Simulation summary

[transition-state theory on HSE06-D3(BJ)//r2SCAN+rVV10 (no better than guessing on published processes)] bare Si(100), with buckled dimers (p(2×2)) versus dried amorphous SiO2, with strained, exposed Si and 1.4 free OH per nm², initial uptake of GeCl4 with no inhibitor, precursor at 10 Pa (remark: r2SCAN+rVV10 missed its lab check on sticking probabilities; first steps on ideal surfaces, not a film's selectivity; one patch of a glass that a learned potential made; the limits are for a further step that takes 1 s or no time; the slab has a lower form; this approach missed its lab check on selectivity; uptake on bare Si may be too low): low end of the range for log10 of the rate of uptake on bare silicon normalised to that on dried SiO2 at 400 °C = 3.8, low end of the range for log10 of the rate of uptake on bare silicon normalised to that on dried SiO2 at 500 °C = 3.5, low end of the range for log10 of the rate of uptake on bare silicon normalised to that on dried SiO2 at 600 °C = 3.2, log10 relative uptake rate on bare Si vs. dried SiO2 at 400 °C (upper limit) = 6.9, log10 relative uptake rate on bare Si vs. dried SiO2 at 500 °C (upper limit) = 6.8, log10 relative uptake rate on bare Si vs. dried SiO2 at 600 °C (upper limit) = 6.2